Q: What does r²SCAN give for Sn substituting for Zn in kesterite Cu2ZnGeS4 [I-4] (1 in 5)?
A: The substitution energy E_sub is 2.5 eV.

Task: estimate the HSE06+D3(BJ) result for an antimony-for-selenium substitution (site 2 of 3) in PdNb2Se6 [C2/m, No. 12] (1/30 substitution).
Answer: substitution energy E_sub 1.8 eV

Q: What does r²SCAN give for a zinc-for-aluminum substitution in TiAlN2 [I-42d, No. 122] (1/8 substitution)?
A: The substitution energy E_sub is 1.4 eV.

Task: estimate the r²SCAN result for a palladium-for-tantalum substitution in Ba2LaTaO6 [R-3, No. 148] (1/4 substitution).
Answer: substitution energy E_sub 10.9 eV

Q: What does GGA-PBEsol give for a phosphorus-for-vanadium substitution in vanadium monoselenide [P63/mmc, No. 194] (1/18 substitution) (remark: not the ground state)?
A: The substitution energy E_sub is 2.2 eV.

Task: estimate the DFT-LDA result for an iridium-for-gallium substitution in beta-gallium(III) nitride (1/16 substitution) (remark: doubtful: it includes the strain energy of another functional's geometry).
Answer: substitution energy E_sub 6.0 eV

Q: What does GGA-PBEsol give for a platinum-for-iridium substitution in CrFe4Ir [F-43m, No. 216] (1/4 substitution) (remark: doubtful)?
A: The substitution energy E_sub is -0.2 eV.

Task: estimate the optPBE-vdW result for an antimony-for-selenium substitution (site 1 of 8) in a sheet of Hf3Ti2Se8Te2 (1/16 substitution) (remark: doubtful: it includes the strain energy of another functional's geometry).
Answer: substitution energy E_sub 1.9 eV

Q: What does r2SCAN+rVV10 give for a cadmium-for-lithium substitution in RbLiZnO2 [I-4m2, No. 119] (1/5 substitution) (remark: doubtful: it includes the strain energy of another functional's geometry)?
A: The substitution energy E_sub is 4.5 eV.

Task: estimate the HSE result for an iridium-for-copper substitution in 3R-copper indium oxide (1/13 substitution) (remark: doubtful: it includes the strain energy of another functional's geometry).
Answer: substitution energy E_sub 2.7 eV

Q: What does DFT-LDA give for a phosphorus-for-sulfur substitution (next to 5 Pb and 1 Sn) in Pb4SnS5 [C2/m, No. 12] (1/15 substitution) (remark: doubtful: it includes the strain energy of another functional's geometry)?
A: The substitution energy E_sub is 1.1 eV.

Q: What does GGA-PBEsol give for a germanium-for-antimony substitution (site 3 of 3) in ordered In0.6Ga0.4Sb [F222, No. 22] (1/15 substitution)?
A: The substitution energy E_sub is 0.6 eV.

Task: estimate the SOGGA11 result for a germanium-for-arsenic substitution in Sr5BiAs2 [Fmmm, No. 69] (1/8 substitution) (remark: doubtful: it includes the strain energy of another functional's geometry).
Answer: substitution energy E_sub 1.5 eV

Q: What does LAK give for a sulfur-for-selenium substitution in Pd3Tl2Se2 [R-3m, No. 166] (1/8 substitution) (remark: doubtful: it includes the strain energy of another functional's geometry)?
A: The substitution energy E_sub is -0.1 eV.

Task: estimate the optB88-vdW result for Ga substituting for Ge in Ni2Ge [P63/mmc] (1 in 12) (remark: doubtful: it includes the strain energy of another functional's geometry).
Answer: substitution energy E_sub -0.5 eV

Q: What does r²SCAN give for Pb substituting for Sn in La3NiSn [P63/mmc] (1 in 6)?
A: The substitution energy E_sub is 0.1 eV.

Task: estimate the GGA-PBEsol result for Ru substituting for Co in V2CoGa [P4/mmm] (1 in 8).
Answer: substitution energy E_sub 0.0 eV

Task: estimate the PET-OMAD-S (machine-learned potential) result for a lead-for-gallium substitution (next to 3 As and 1 P) in Ga7P4As3 [Imm2, No. 44] (1/14 substitution).
Answer: substitution energy E_sub 1.7 eV

Q: What does r²SCAN give for Si substituting for As (next to 3 Hf and 3 Mn) in MnHfAs2 [P-3m1] (1 in 16)?
A: The substitution energy E_sub is 1.2 eV.

Task: estimate the r2SCAN+SOC result for In substituting for Cd in RaCd2Sb2 [P-3m1] (1 in 12) (remark: doubtful: it includes the strain energy of another functional's geometry).
Answer: substitution energy E_sub 0.5 eV

Q: What does DFT-LDA give for a hafnium-for-zirconium substitution in half-Heusler ZrPdGe (1/8 substitution) (remark: doubtful: it includes the strain energy of another functional's geometry)?
A: The substitution energy E_sub is 0.2 eV.

Q: What does AM05 give for Hf substituting for Sc in C15 ScAl2 [Fd-3m] (1 in 8) (remark: doubtful: it includes the strain energy of another functional's geometry)?
A: The substitution energy E_sub is 0.1 eV.

Q: What does PBEsol+D3(BJ) give for an arsenic-for-selenium substitution (site 1 of 3) in ordered GaSe0.375S0.625 [P1, No. 1] (1/6 substitution) (remark: doubtful: it includes the strain energy of another functional's geometry)?
A: The substitution energy E_sub is 1.7 eV.

Q: What does HSE give for Cr substituting for Ge (site 1 of 3) in IrGe4 [P3121] (1 in 24) (remark: doubtful: it includes the strain energy of another functional's geometry)?
A: The substitution energy E_sub is 0.1 eV.

Q: What does HSE give for Cd substituting for Au in Au2Cu [I4/mmm] (1 in 18) (remark: doubtful)?
A: The substitution energy E_sub is -0.3 eV.

Q: What does r2SCAN+SOC give for an indium-for-bismuth substitution in Pd2BiO4 [P-1, No. 2] (1/4 substitution) (remark: doubtful: it includes the strain energy of another functional's geometry)?
A: The substitution energy E_sub is -0.7 eV.

Q: What does OFR2 give for an antimony-for-scandium substitution in scheelite-type scandium vanadate (1/4 substitution) (remark: doubtful: it includes the strain energy of another functional's geometry)?
A: The substitution energy E_sub is 6.6 eV.

Q: What does GGA-PBEsol give for a lead-for-aluminum substitution (site 1 of 3) in Ca2MgAu3Al4 [C222, No. 21] (1/12 substitution) (remark: doubtful: it relaxed to a cell whose proportions differ from the given one's by over 8%)?
A: The substitution energy E_sub is 1.2 eV.

Q: What does r2SCAN+rVV10 give for a cadmium-for-indium substitution in chalcopyrite silver indium telluride (1/8 substitution) (remark: doubtful)?
A: The substitution energy E_sub is 0.5 eV.

Task: estimate the MACE-MPA-0 (machine-learned potential) result for a lanthanum-for-calcium substitution in CaNbPd6 [P4/mmm, No. 123] (1/4 substitution).
Answer: substitution energy E_sub -0.8 eV

Task: estimate the r²SCAN result for a cobalt-for-nickel substitution (12-fold site) in Ca3Ni7B2 [C2/m, No. 12] (1/21 substitution).
Answer: substitution energy E_sub 0.7 eV

Task: estimate the HSE result for a sulfur-for-carbon substitution (site 2 of 4) in Zr6NbMoC8 [C2/m, No. 12] (1/24 substitution) (remark: doubtful: it includes the strain energy of another functional's geometry).
Answer: substitution energy E_sub -1.1 eV